DFT results

Calculations on Si-Si bond oxidation by H2O2 in water (silicon cluster model Si(OH)2F-SiH3) (3 further explicit waters, etchant at 1 mol/L, multistep oxidation) with ωB97M-V/C-PCM//B3LYP-D4 (remark: this method missed its lab check) yield a ΔG of the reactant complex vs. separated reactants (25 °C) of 18.2 kJ/mol, a ΔG(separated reactants → intermediate adduct) at 25 °C of 56.1 kJ/mol, a Gibbs energy at 25 °C of the second activated complex (formation of Si–O, scission of Si–Si and O–O, transfer of hydrogen) taking the separated reactants as zero of 87.7 kJ/mol and a ΔGPC relative to isolated reactants (T = 25 °C) of -539.6 kJ/mol.
Calculations on the aqueous cleavage of the Si-N bond of SiF3-N(SiH3)2 (a cluster model of silicon nitride) by HF2⁻ with NH4⁺ (3 further explicit waters, etchant at 1 mol/L, its parts already together, associative path) with LC-ωPBE-D3(BJ)/SMD//B3LYP-D4 (remark: this method missed its lab check) yield a ΔG of the reactant complex vs. separated reactants (25 °C) of 31.5 kJ/mol, a ΔG for forming the first intermediate, an adduct, from the separate reactants at 25 °C of -15.9 kJ/mol, a Gibbs free energy of TS2 (Si–F bond formation with H transfer) relative to the separated reactants at 25 °C of 14.7 kJ/mol, a Gibbs energy ΔG of the 2nd intermediate (addition complex) relative to the infinitely separated reactants at 25 °C of 2.5 kJ/mol, a Gibbs free energy change at 25 °C from the separated reactants to the third transition state (2 H transfers) of 2.0 kJ/mol and a G_rel of the 3rd intermediate (adduct, T = 25 °C, zero at isolated reactants) of -55.2 kJ/mol.
Calculations on the aqueous cleavage of the Ge-Si bond of GeHF2-SiH3 (a cluster model of SiGe) by OH⁻ (3 further explicit waters, etchant at 1 mol/L, associative path) with r2SCAN-D4/SMD//B3LYP-D4 (remark: this method missed its lab check) yield a ΔG of the reactant complex vs. separated reactants (25 °C) of 30.6 kJ/mol, a ΔG for forming the first intermediate, an adduct, from the separate reactants at 25 °C of -49.1 kJ/mol, a Gibbs free energy of the second intermediate (bond cleaved, new group on the central atom) relative to the separated reactants at 25 °C of 73.5 kJ/mol and a ΔGPC relative to isolated reactants (T = 25 °C) of -79.1 kJ/mol.
With ωB97M-V/SMD//B3LYP-D4, we obtain for the aqueous cleavage of the Hf-O bond of Hf(OH)2F-OHf(OH)3 (a cluster model of HfO2) by OH⁻ (3 further explicit waters, etchant at 1 mol/L, hydrolysis) (remark: this method missed its lab check; includes the metal's uptake of water; the metal may hold too few waters; forms with a further bridge, which can be much lower, were left out) a ΔG of the reactant complex vs. separated reactants (25 °C) of -165.3 kJ/mol, a G(TS) − ΣG(isolated reactants) for Hf–O bond cleavage at 25 °C of -108.5 kJ/mol and a ΔGPC relative to isolated reactants (T = 25 °C) of -113.1 kJ/mol.
With ωB97M-V/SMD//B3LYP-D4, we obtain for the Sn(OH)3-OSn(OH)3 + HF2⁻ + NH4⁺ reaction (aqueous, Sn-O cleavage, SnO2 cluster model) (3 further explicit waters, etchant at 1 mol/L, its parts already together, a path on which the metal first binds the new group) (remark: this method missed its lab check; includes the metal's uptake of water; the metal may hold too few waters; forms with a further bridge, which can be much lower, were left out) a ΔG of the reactant complex vs. separated reactants (25 °C) of -53.5 kJ/mol, a Gibbs free energy difference ΔG at 25 °C of transition state 1 (Sn-F formation accompanied by H transfer) with respect to the sum of the isolated reactants of -37.3 kJ/mol, a free-energy difference at 25 °C (first intermediate, with the bond intact and a non-water entering group attached to the metal, minus separated reactants) of -100.5 kJ/mol, a ΔG(isolated reactants → TS2) at 25 °C (Sn-F formation and 2 H transfers in TS2) of -55.8 kJ/mol, a ΔG(separated reactants → Int2) at 25 °C, with the bond still intact and a new ligand other than water on the metal of -128.3 kJ/mol and a free energy of the third transition state (Sn-O bond breaking) with respect to the isolated reactants at 25 °C of -74.1 kJ/mol.
With ωB97M-V/C-PCM//B3LYP-D4, we obtain for the aqueous cleavage of the Si-O bond of Si(CH3)2(OH)-OSiH3 (a cluster model of a low-k organosilicate) by HF2⁻ (3 further explicit waters, etchant at 1 mol/L, associative path) (remark: this method missed its lab check) a ΔG of the reactant complex vs. separated reactants (25 °C) of 24.9 kJ/mol, a Gibbs free energy of the first transition state (Si-F bond formation) relative to the separated reactants at 25 °C of 68.8 kJ/mol, a ΔG(separated reactants → intermediate adduct) at 25 °C of 66.0 kJ/mol, a ΔG‡ of the second TS (Si–O scission with H transfer, 25 °C) measured from the separated reactants of 67.1 kJ/mol and a ΔGPC relative to isolated reactants (T = 25 °C) of 22.3 kJ/mol.
With LC-ωPBE-D3(BJ)/SMD//B3LYP-D4, we obtain for the aqueous cleavage of the P-O bond of PO(OH)2-OPO(OH)2 (a cluster model of phosphosilicate glass) by HF with H3O⁺ (3 further explicit waters, etchant at 1 mol/L, its parts already together, associative path) (remark: this method missed its lab check) a ΔG of the reactant complex vs. separated reactants (25 °C) of -14.1 kJ/mol, a ΔG(separated reactants → TS1) for P-F formation with 3 H transfers at 25 °C of 61.2 kJ/mol, a ΔG for forming the first intermediate, an adduct, from the separate reactants at 25 °C of 50.6 kJ/mol, a Gibbs energy ΔG of the 2nd intermediate (addition complex) relative to the infinitely separated reactants at 25 °C of 22.7 kJ/mol, a ΔG‡ for P-O cleavage with H transfer via TS3 measured from the separated reactants at 25 °C of 35.1 kJ/mol and a ΔGPC relative to isolated reactants (T = 25 °C) of -31.5 kJ/mol.
Calculations on the aqueous cleavage of the Si-O bond of Si(OH)3-OGe(OH)3 (a cluster model of SiGe's oxide) by OH⁻ (3 further explicit waters, etchant at 1 mol/L, associative path) with LC-ωPBE-D3(BJ)/SMD//B3LYP-D4 (remark: this method missed its lab check) yield a ΔG of the reactant complex vs. separated reactants (25 °C) of -19.4 kJ/mol, a Gibbs free energy difference ΔG at 25 °C of transition state 1 (Si-O formation accompanied by H transfer) with respect to the sum of the isolated reactants of 27.9 kJ/mol, a ΔG(separated reactants → intermediate adduct) at 25 °C of 0.2 kJ/mol, a ΔG(isolated reactants → transition state 2) for cleavage of the Si–O bond at 25 °C of 24.1 kJ/mol and a ΔGPC relative to isolated reactants (T = 25 °C) of -13.3 kJ/mol.